DFT results

β-Si3N4, P-on-N substitution, N site, CN = 3 (Si), d_avg = 1.74 Å, M = 0 μB (q = 0), 1 μB (q = -1) | r²SCAN (remark: one charge is never the lowest (negative U); from an extrapolated curve; such barriers missed their lab check, and real ones can be far lower) | electron capture barrier Eb (classical, CCD, initial charge state q = 0): 0.23 eV | activation barrier for capture of an electron at charge 0, Marcus model: 0.25 eV | activation barrier for capture of a hole at charge -1, Marcus model: 1.25 eV
SiCl4 adsorbed on α-quartz SiO2(0001) with 9.7 F per nm², coverage 0.70 per nm², intact | CCSD(T)-corrected RPA+rSE//r²SCAN+rVV10 (remark: not checked against measurements) | adsorption energy (negative if bound): -0.23 eV
MoSi2 with an amorphous structure, melt-quench model | r²SCAN on PBEsol geometries (remark: a learned potential made the glass) | approximate fraction of the projected DOS at the Fermi energy on Mo atoms: 85 % | approximate fraction of the projected DOS at the Fermi energy on Si atoms: 15 %
amorphous mixed oxide of indium, gallium and zinc in the atomic proportions 4:1:1, In atom (bonded to 5 O and 1 H; to 6 O without the defect; 2.14 Å from the defect) at an O vacancy holding two H (charge +2; as one H on metal and a hydroxyl; the missing O was bonded to 3 In and 1 Ga; nearest metals In at 2.2 Å, In at 2.2 Å, In at 2.3 Å, Ga at 2.4 Å and In at 3.1 Å) | r²SCAN (remark: not checked against measurements; a learned potential made the glass; without the cell's charged background, about 0.2 eV higher per unit of positive charge; with the core hole its sign may differ) | initial-state ΔBE(In 1s) vs. the In mean in the defect-free film: 0.27 eV | initial-state In 1s core-level shift (CLS) from the same atom's binding energy in the pristine structure: 0.34 eV
adsorbed BF3 on the NH-terminated TiN(111) surface, with NH groups occupying all of the next N positions, molecular adsorption, coverage 1.08 nm⁻² | r²SCAN+rVV10 (remark: an idealized termination) | energy cost of deforming the surface to its adsorbed geometry: 1.19 eV | adsorbate contribution to the deformation energy: 1.97 eV | interaction energy of the strained adsorbate and surface in the distortion/interaction analysis: -4.03 eV | nonlocal dispersion contribution to the adsorption energy: -0.24 eV | ΔZPE_ads: 0.02 eV | maximum harmonic frequency of the adsorbate: 1071 cm^-1
HfO2 on Al2O3 (both amorphous), Hf atom (bonded to 6 O at 1.99 to 2.71 Å; 2.2 Å from the defect's centre; 0.7 Å into the amorphous HfO2 from the interface) at an O vacancy (charge +2; 0.3 Å into the amorphous Al2O3 from the interface) in a stack | PBEsol ΔSCF on HSE06 geometries (remark: atoms' shifts narrowly missed their lab check; one small model of the interface; includes a wider rearrangement of the stack; atoms move off their sites; the defect has rebonded away from its first site; the frozen core made Hf's shifts 21% too large in test molecules; not converged with the cell's size) | Hf 4f core-level shift relative to the same atom in the defect-free structure: 0.66 eV | initial-state term of ΔEB(Hf 4f) relative to the same atom in the defect-free model: 0.68 eV
(0001)-oriented α-phase Al2O3 (initially adsorbate-free) with 2 Cl substituted per O removed, at 5.1 O removed per nm², cell area 1.37 nm² | HSE06//r²SCAN+rVV10 (remark: a rebuilt layer, which a real surface needn't reach) | vacuum level offset between the modified and unmodified surfaces (modified minus unmodified), referenced to the bulk-like region of the slab: 3.33 eV
amorphous InGaZnO4 of low density (5.24 g/cm³), O atom (bonded to 1 In and 3 Zn; 3.34 Å from the defect) at an O vacancy holding one H (charge +1; as H on metal; the missing O was bonded to 2 Ga and 1 Zn; nearest metals Ga at 1.8 Å, Ga at 1.9 Å, Zn at 2.6 Å, Zn at 3.0 Å and Zn at 3.2 Å) | r²SCAN (remark: such values missed their lab check; a learned potential made the glass) | ¹⁷O quadrupole coupling C_Q (eQV_zz/h): -2.01 MHz | electric field gradient asymmetry parameter: 0.09